compound  space group  system  functional  result
BaLaNi2As2 (11-20) surface  #164  8.2 Å thick  vdW-DF-C09  calculated Eg 0.00 eV
MgHgZnTe3  #8  -  GGA-PBEsol  reciprocal of the direction-averaged inverse hole effective mass 0.178 m_e; shear modulus (VRH average) 15.34 GPa; VRH Young's modulus 41.02 GPa; Poisson's ratio (Hill) 0.337; polycrystalline longitudinal elastic wave velocity vl 3.266 km/s
Ti4AuSbN2  #187  Sn incorporated on the Sb sublattice, sublattice concentration 1/4  vdW-DF2  N(E) within ~0.4 eV of EF 0.747 states/eV per atom
GeSi5  P63mc  neutral Ge-on-Si antisite (site 2 of 5), 48-atom cell  GGA-PBEsol  average displacement of first-nearest-neighbor atoms away from the defect site 0.034 Å; greatest distance moved by any host atom 0.044 Å